formula, system, functional, remark, "ETS − EIS, with the reactants adsorbed separately as the initial state [eV]"
reaction of adsorbed SiCH₃ with adsorbed H to give adsorbed CH₄ and adsorbed Si on the Si-terminated (110) surface of Mo₃Si, -, rev-vdW-DF2, this method missed its lab check, 1.78
surface reaction CH₂CC(ads) + O(ads) → CHCC(ads) + OH(ads) on Mo(110), -, optB88-vdW//rev-vdW-DF2, the same calculation in rev-vdW-DF2 missed its lab check, 1.50
Langmuir–Hinshelwood step Zn(C₂H₅)₂* + IrCl(CO)₃* → Zn(C₂H₅)₂Cl* + Ir(CO)₃* on Ir(111), -, r2SCAN+rVV10//rev-vdW-DF2, the same calculation in rev-vdW-DF2 missed its lab check; a reactant or product has no intact minimum; further bonds break past the saddle, 0.05
the reaction cyclo[C(C(CH)(CH3))CHCHC(CH3)(O)CHCH]* + O* → cyclo[C(C(CH)(CH3))CCHC(CH3)(O)CHCH]* + OH* on Ru(10-11), -, RPBE//rev-vdW-DF2, -, 1.63
surface reaction TaNI₂(ads) + H(ads) → TaNI(ads) + HI(ads) on N-terminated ε-TaN(10-11), -, optB88-vdW//rev-vdW-DF2, "the same calculation in rev-vdW-DF2 missed its lab check; only an estimate, as no saddle converged", 2.54
the reaction Rh(MeCp)(chd)* + O* → Rh(cyclo[CH2CHCHCHCHCH])(MeCp)* + OH* on Rh(111), "chd: 1,3-cyclohexadiene", rev-vdW-DF2, this method missed its lab check, 1.22
reaction TaH(CH₃)₃Cl* + H* → Ta(CH₃)₃Cl* + H₂* on Al-terminated Al₃Ta(110), -, optB88-vdW//rev-vdW-DF2, "the same calculation in rev-vdW-DF2 missed its lab check; the saddle is only one stage's, and another may be higher; DFT didn't follow the whole path", 0.87
Nb(CH₃)₃Cl₂(a) + Si(a) → Nb(CH₃)₃Cl(a) + SiCl(a) on NbSi₂(10-12) (Si-terminated), -, RPBE//rev-vdW-DF2, the saddle has no imaginary mode on a rigid slab, 0.56
Si₃H₈* + Cl* → SiH₃SiH₂SiH₂* + HCl* step on the (100) surface of CoSi with mixed Co/Si termination, -, optB88-vdW//rev-vdW-DF2, the same calculation in rev-vdW-DF2 missed its lab check; an adsorbate has partly split, 1.15
reaction MoI4* + Si* → MoI3* + SiI* on Si-terminated hexagonal MoSi2(10-11), -, r2SCAN+rVV10//rev-vdW-DF2, "the same calculation in rev-vdW-DF2 missed its lab check; the surface itself rearranges; a lower path, on which other bonds change too, may exist", 0.95
surface reaction CH₃N(CH)CH₃(ads) + O(ads) → CH₃N(C)CH₃(ads) + OH(ads) on W(110), -, r2SCAN+rVV10//rev-vdW-DF2, the same calculation in rev-vdW-DF2 missed its lab check, 1.27
reaction Pt(acac)* + H* → Pt* + Hacac* on Pt(111), "Hacac: acetylacetone (enol), acac: acetylacetonate", rev-vdW-DF2, "this method missed its lab check; the saddle is only one stage's, and another may be higher; DFT didn't follow the whole path", 0.62